[harmonic transition-state theory on optB88-vdW//rev-vdW-DF2] reaction cod* → cyclo[CH2CH2CHCHCH2CHCHCH]* + H* on Rh(111), cod: 1,5-cyclooctadiene (remark: the same calculation in rev-vdW-DF2 missed its lab check on barriers): log10 k_f(200 °C) in s⁻¹ = 10.6, log10 k_f(300 °C) in s⁻¹ = 11.0, log10 k_f(400 °C) in s⁻¹ = 11.3, log10 of the backward rate constant in site⁻¹ s⁻¹ at 300 °C and unit coverages = 5.3, common logarithm of the reaction probability per molecule striking the surface from the gas at 300 °C = 0.0
[harmonic transition-state theory on rev-vdW-DF2] reaction SiClOC(CH3)(CHC(CH3)(O))* → acac* + SiCl* on Ni/Si-terminated NiSi(010) (axes b < a < c), acac: acetylacetonate (remark: this method missed its lab check on barriers): log10 k_f(200 °C) in s⁻¹ = 9.1, log10 k_f(300 °C) in s⁻¹ = 9.9, log10 k_f(400 °C) in s⁻¹ = 10.4, log10 of the backward rate constant in site⁻¹ s⁻¹ at 300 °C and unit coverages = 7.2
[harmonic transition-state theory on rev-vdW-DF2] the reaction NH3* → NH2* + H* on Mo(110) precovered with 1.7 (CH3)3CN per nm², 1.75 nm² cell (remark: this method missed its lab check on clean surfaces' barriers): log10 k_f(200 °C) in s⁻¹ = 6.6, log10 k_f(300 °C) in s⁻¹ = 7.6, log10 k_f(400 °C) in s⁻¹ = 8.3, log10 of the backward rate constant in site⁻¹ s⁻¹ at 300 °C and unit coverages = -1.2
[harmonic transition-state theory on rev-vdW-DF2] loss of one F atom from adsorbed SiF3N(CH3)2 to the surface, forming SiF2N(CH3)2* and F*, on Si-terminated WSi2(112) in the tetragonal phase (remark: this method missed its lab check on barriers; the saddle has no imaginary mode on a rigid slab): log10 k_f(200 °C) in s⁻¹ = 6.8, log10 k_f(300 °C) in s⁻¹ = 7.6, log10 k_f(400 °C) in s⁻¹ = 8.3, log10 of the backward rate constant in site⁻¹ s⁻¹ at 300 °C and unit coverages = -2.2, common logarithm of the reaction probability per molecule striking the surface from the gas at 300 °C = -3.6
[harmonic transition-state theory on rev-vdW-DF2] elementary step SiH3CH3* → SiH2CH3* + H* on the Ni-terminated (100) surface of δ-Ni2Si (axes b < a < c) (remark: this method missed its lab check on barriers; it probably has a faster way to split): log10 k_f(200 °C) in s⁻¹ = 11.6, log10 k_f(300 °C) in s⁻¹ = 11.9, log10 k_f(400 °C) in s⁻¹ = 12.1, log10 of the backward rate constant in site⁻¹ s⁻¹ at 300 °C and unit coverages = 7.5, common logarithm of the reaction probability per molecule striking the surface from the gas at 300 °C = 0.0
[harmonic transition-state theory on rev-vdW-DF2] reaction Mo(HN(CH3)2)(N(CH3)2)(NH)* → Mo(N(CH3)2)(NH)* + HN(CH3)2* on Mo/N-terminated β-Mo2N(001) (remark: this method missed its lab check on barriers; the barrier may be too low, as DFT didn't follow the whole path): log10 k_f(200 °C) in s⁻¹ = 5.0, log10 k_f(300 °C) in s⁻¹ = 6.7, log10 k_f(400 °C) in s⁻¹ = 7.9, log10 of the backward rate constant in site⁻¹ s⁻¹ at 300 °C and unit coverages = 3.7
[harmonic transition-state theory on optB88-vdW//rev-vdW-DF2] the reaction Ru(C6H6)(chd)* → Ru(C6H6)* + chd* on Ru(0001) precovered with 5.0 O per nm², 1.59 nm² cell, chd: 1,3-cyclohexadiene (remark: the same calculation in rev-vdW-DF2 missed its lab check on clean surfaces' barriers; the path may rise further; only an estimate, as no saddle converged; may be too fast, as any rise to the separated fragments isn't counted): log10 k_f(200 °C) in s⁻¹ = 0.8, log10 k_f(300 °C) in s⁻¹ = 2.7, log10 k_f(400 °C) in s⁻¹ = 4.1
[harmonic transition-state theory on RPBE//rev-vdW-DF2] elementary step CHCO* + * → CCO* + H* on Cu(111): log10 k_f(200 °C) in s⁻¹ = 4.3, log10 k_f(300 °C) in s⁻¹ = 5.8, log10 k_f(400 °C) in s⁻¹ = 6.9, log10 of the backward rate constant in site⁻¹ s⁻¹ at 300 °C and unit coverages = 5.7
[harmonic transition-state theory on optB88-vdW//rev-vdW-DF2] the reaction Ti(NH3)I3* → TiI3* + NH3* on N/Ti-terminated TiN(100) (remark: the same calculation in rev-vdW-DF2 missed its lab check on barriers; the saddle has no imaginary mode on a rigid slab): log10 k_f(200 °C) in s⁻¹ = 8.2, log10 k_f(300 °C) in s⁻¹ = 9.0, log10 k_f(400 °C) in s⁻¹ = 9.5
[harmonic transition-state theory on optB88-vdW//rev-vdW-DF2] decomposition of adsorbed CH3C to adsorbed CH3 and adsorbed atomic carbon on Hf/N-terminated HfN(100) (remark: the same calculation in rev-vdW-DF2 missed its lab check on barriers; the program warned about an electronic state): log10 k_f(200 °C) in s⁻¹ = 0.0, log10 k_f(300 °C) in s⁻¹ = 2.3, log10 k_f(400 °C) in s⁻¹ = 4.0, log10 of the backward rate constant in site⁻¹ s⁻¹ at 300 °C and unit coverages = -2.0
[harmonic transition-state theory on RPBE//rev-vdW-DF2] conversion of adsorbed Co(tmeda)Cl2 and adsorbed AlCl2 to adsorbed Co(tmeda)Cl and adsorbed AlCl3 on the Al/Co termination of CoAl(110), tmeda: tetramethylethylenediamine (remark: may include the slab's own magnetism; a lower minimum lies just before the saddle; only an estimate, as no saddle converged): log10 of the forward rate constant in s⁻¹ at 200 °C, per site at unit coverages = 12.7, log10 of the forward rate constant in s⁻¹ at 300 °C, per site at unit coverages = 12.5, log10 of the forward rate constant in s⁻¹ at 400 °C, per site at unit coverages = 12.5
[harmonic transition-state theory on RPBE//rev-vdW-DF2] the reaction (Cp)* → cyclo[CCHCHCHCH]* + H* on Si-terminated CoSi2(111): log10 k_f(200 °C) in s⁻¹ = 7.9, log10 k_f(300 °C) in s⁻¹ = 9.0, log10 k_f(400 °C) in s⁻¹ = 9.7, log10 of the backward rate constant in site⁻¹ s⁻¹ at 300 °C and unit coverages = 6.5
[harmonic transition-state theory on rev-vdW-DF2] elementary step SiBr3I* → SiBr2I* + Br* on the Si-terminated (210) surface of TiSi (cell with b < c < a) (remark: this method missed its lab check on barriers; it probably has a faster way to split; no saddle, as the path falls straight to the products): log10 k_f(200 °C) in s⁻¹ = 13.0, log10 k_f(300 °C) in s⁻¹ = 13.1, log10 k_f(400 °C) in s⁻¹ = 13.1, log10 of the backward rate constant in site⁻¹ s⁻¹ at 300 °C and unit coverages = -5.0, common logarithm of the reaction probability per molecule striking the surface from the gas at 300 °C = 0.0
[harmonic transition-state theory on optB88-vdW//rev-vdW-DF2] reaction Ti(CH3)2Cp2* → Ti(CH3)Cp2* + CH3* on Si-terminated C54-TiSi2(111) (remark: the same calculation in rev-vdW-DF2 missed its lab check on barriers; the barrier may be too low, as DFT didn't follow the whole path): log10 k_f(200 °C) in s⁻¹ = 10.4, log10 k_f(300 °C) in s⁻¹ = 10.7, log10 k_f(400 °C) in s⁻¹ = 11.0, log10 of the backward rate constant in site⁻¹ s⁻¹ at 300 °C and unit coverages = 4.8, common logarithm of the reaction probability per molecule striking the surface from the gas at 300 °C = -0.3
[harmonic transition-state theory on rev-vdW-DF2] surface reaction Al(C2H5)3(ads) + RuCl4(ads) → Al(C2H5)3Cl(ads) + RuCl3(ads) on Al-terminated RuAl(100) (remark: this method missed its lab check on barriers; close to its periodic image, so may depend on the cell's size; only an estimate, as no saddle converged): log10 of the forward rate constant in s⁻¹ at 200 °C, per site at unit coverages = 9.0, log10 of the forward rate constant in s⁻¹ at 300 °C, per site at unit coverages = 9.7, log10 of the forward rate constant in s⁻¹ at 400 °C, per site at unit coverages = 10.2
[harmonic transition-state theory on rev-vdW-DF2] elementary step CF2O* + * → CFO* + F* on Ir(211) (remark: this method missed its lab check on barriers): log10 k_f(200 °C) in s⁻¹ = 9.6, log10 k_f(300 °C) in s⁻¹ = 10.2, log10 k_f(400 °C) in s⁻¹ = 10.6, log10 of the backward rate constant in site⁻¹ s⁻¹ at 300 °C and unit coverages = 0.1, common logarithm of the reaction probability per molecule striking the surface from the gas at 300 °C = 0.0
[harmonic transition-state theory on RPBE//rev-vdW-DF2] the reaction cyclo[CH2CH2CH2CH2CH]* → cyclo[CH2CH2CH2CHCH]* + H* on Si-terminated NiSi2(111): log10 k_f(200 °C) in s⁻¹ = -1.3, log10 k_f(300 °C) in s⁻¹ = 1.2, log10 k_f(400 °C) in s⁻¹ = 3.0, log10 of the backward rate constant in site⁻¹ s⁻¹ at 300 °C and unit coverages = 5.4
[harmonic transition-state theory on rev-vdW-DF2] reaction Al(CH3CH(CH2)CH3)2(iPr-amd)* → Al(CH3CH(CH2)CH3)2* + iPr-amd* on Al-terminated θ-CuAl2(001), iPr-amd: N,N'-diisopropylacetamidinate (remark: this method missed its lab check on barriers): log10 k_f(200 °C) in s⁻¹ = 6.6, log10 k_f(300 °C) in s⁻¹ = 7.4, log10 k_f(400 °C) in s⁻¹ = 7.9, log10 of the backward rate constant in site⁻¹ s⁻¹ at 300 °C and unit coverages = 4.5, common logarithm of the reaction probability per molecule striking the surface from the gas at 300 °C = -2.1
[harmonic transition-state theory on optB88-vdW//rev-vdW-DF2] reaction TaH2(Cp)* → TaH2* + (Cp)* on Si-terminated TaSi2(10-12) (remark: the same calculation in rev-vdW-DF2 missed its lab check on barriers; the surface itself rearranges; the path may rise further; the barrier may be far too high, as the path may not begin at the reactant's lowest pose; only an estimate, as no saddle converged): log10 k_f(200 °C) in s⁻¹ = -13.3, log10 k_f(300 °C) in s⁻¹ = -8.6, log10 k_f(400 °C) in s⁻¹ = -5.3, log10 of the backward rate constant in site⁻¹ s⁻¹ at 300 °C and unit coverages = 8.0
[harmonic transition-state theory on rev-vdW-DF2] reaction SiF* → F* + Si* on Si-terminated hexagonal MoSi2(10-11) (remark: this method missed its lab check on barriers): log10 k_f(200 °C) in s⁻¹ = 1.8, log10 k_f(300 °C) in s⁻¹ = 3.7, log10 k_f(400 °C) in s⁻¹ = 5.0, log10 of the backward rate constant in site⁻¹ s⁻¹ at 300 °C and unit coverages = 4.6
[harmonic transition-state theory on RPBE//rev-vdW-DF2] AlHCl* ⟶ AlH* + Cl* at the Al-terminated (110) facet of γ-phase TiAl: log10 k_f(200 °C) in s⁻¹ = 9.4, log10 k_f(300 °C) in s⁻¹ = 10.0, log10 k_f(400 °C) in s⁻¹ = 10.4, log10 of the backward rate constant in site⁻¹ s⁻¹ at 300 °C and unit coverages = 11.8
[harmonic transition-state theory on RPBE//rev-vdW-DF2] surface-mediated loss of the CH3CH(CH3)NCHCHNC(CH3)CH3 ligand, Ni(CH3CH(CH3)NCHCHNC(CH3)CH3)* → Ni* + CH3CH(CH3)NCHCHNC(CH3)CH3*, on Al/Ni-terminated NiAl(110) (remark: an earlier saddle may be higher; the saddle is mainly another motion than the bond's breaking): log10 k_f(200 °C) in s⁻¹ = 0.4, log10 k_f(300 °C) in s⁻¹ = 2.4, log10 k_f(400 °C) in s⁻¹ = 3.7, log10 of the backward rate constant in site⁻¹ s⁻¹ at 300 °C and unit coverages = 8.9
[harmonic transition-state theory on optB88-vdW//rev-vdW-DF2] SiHF* → SiH* + F* step on ruthenium/silicon-terminated CsCl-type RuSi(110) (remark: the same calculation in rev-vdW-DF2 missed its lab check on barriers; the saddle has no imaginary mode on a rigid slab): log10 k_f(200 °C) in s⁻¹ = 5.5, log10 k_f(300 °C) in s⁻¹ = 6.7, log10 k_f(400 °C) in s⁻¹ = 7.6, log10 of the backward rate constant in site⁻¹ s⁻¹ at 300 °C and unit coverages = 12.5
[harmonic transition-state theory on rev-vdW-DF2] the reaction AlHBr* → AlH* + Br* on Al-terminated Al3Ta(110) (remark: this method missed its lab check on barriers): log10 k_f(200 °C) in s⁻¹ = 7.9, log10 k_f(300 °C) in s⁻¹ = 8.7, log10 k_f(400 °C) in s⁻¹ = 9.3, log10 of the backward rate constant in site⁻¹ s⁻¹ at 300 °C and unit coverages = 11.6
[harmonic transition-state theory on optB88-vdW//rev-vdW-DF2] reaction WHO2Cl* + H* → WO2Cl* + H2* on the W(110) surface (remark: the same calculation in rev-vdW-DF2 missed its lab check on barriers; probably too high; only an estimate, as no saddle converged): log10 of the forward rate constant in s⁻¹ at 200 °C, per site at unit coverages = -1.8, log10 of the forward rate constant in s⁻¹ at 300 °C, per site at unit coverages = 1.3, log10 of the forward rate constant in s⁻¹ at 400 °C, per site at unit coverages = 3.4, log10 of the backward rate constant in site⁻¹ s⁻¹ at 300 °C and unit coverages = 5.0
[harmonic transition-state theory on optB88-vdW//rev-vdW-DF2] Ta(NH)Cl2* → Ta(HCl)NCl* on the N-terminated ε-TaN(10-11) surface (remark: the same calculation in rev-vdW-DF2 missed its lab check on barriers; only an estimate, as no saddle converged; further bonds break past the saddle): log10 k_f(200 °C) in s⁻¹ = -12.8, log10 k_f(300 °C) in s⁻¹ = -8.2, log10 k_f(400 °C) in s⁻¹ = -4.9, log10 k_r (s⁻¹) for the reverse reaction at 300 °C = 11.5
[harmonic transition-state theory on r2SCAN+rVV10//rev-vdW-DF2] splitting of surface-bound NO into adsorbed nitrogen and oxygen atoms on Si-terminated Mo3Si(110) (remark: the same calculation in rev-vdW-DF2 missed its lab check on barriers; the saddle has no imaginary mode on a rigid slab): log10 k_f(200 °C) in s⁻¹ = 10.1, log10 k_f(300 °C) in s⁻¹ = 10.4, log10 k_f(400 °C) in s⁻¹ = 10.6, log10 of the backward rate constant in site⁻¹ s⁻¹ at 300 °C and unit coverages = -8.3
[harmonic transition-state theory on r2SCAN+rVV10//rev-vdW-DF2] decomposition of chemisorbed or physisorbed Al(CH3)2Cl to surface-bound Al(CH3)2 and Cl on Al/Ir-terminated IrAl(110) (remark: the same calculation in rev-vdW-DF2 missed its lab check on barriers): log10 k_f(200 °C) in s⁻¹ = 8.1, log10 k_f(300 °C) in s⁻¹ = 9.0, log10 k_f(400 °C) in s⁻¹ = 9.7, log10 of the backward rate constant in site⁻¹ s⁻¹ at 300 °C and unit coverages = 10.1, common logarithm of the reaction probability per molecule striking the surface from the gas at 300 °C = 0.0
[harmonic transition-state theory on r2SCAN+rVV10//rev-vdW-DF2] the reaction PH* → H* + P* on Si-terminated IrSi(011) (axes b < a < c) (remark: the same calculation in rev-vdW-DF2 missed its lab check on barriers): log10 k_f(200 °C) in s⁻¹ = 9.1, log10 k_f(300 °C) in s⁻¹ = 9.8, log10 k_f(400 °C) in s⁻¹ = 10.3, log10 of the backward rate constant in site⁻¹ s⁻¹ at 300 °C and unit coverages = 8.0
[harmonic transition-state theory on r2SCAN+rVV10//rev-vdW-DF2] on Ni(111), the step Ni(cyclo-C(CHCH3)CHCHCHCH)(a) → Ni(a) + cyclo-C(CHCH3)CHCHCHCH(a) (remark: the same calculation in rev-vdW-DF2 missed its lab check on barriers): log10 k_f(200 °C) in s⁻¹ = 9.2, log10 k_f(300 °C) in s⁻¹ = 9.8, log10 k_f(400 °C) in s⁻¹ = 10.2, log10 of the backward rate constant in site⁻¹ s⁻¹ at 300 °C and unit coverages = 10.3
[harmonic transition-state theory on optB88-vdW//rev-vdW-DF2] reaction AlH3* + RhCl3* → AlH3Cl* + RhCl2* on the Al/Rh-terminated RhAl(110) surface (remark: the same calculation in rev-vdW-DF2 missed its lab check on barriers; no saddle, as the path falls straight to the products): log10 of the forward rate constant in s⁻¹ at 200 °C, per site at unit coverages = 13.0, log10 of the forward rate constant in s⁻¹ at 300 °C, per site at unit coverages = 13.1, log10 of the forward rate constant in s⁻¹ at 400 °C, per site at unit coverages = 13.1, log10 of the backward rate constant in site⁻¹ s⁻¹ at 300 °C and unit coverages = 3.5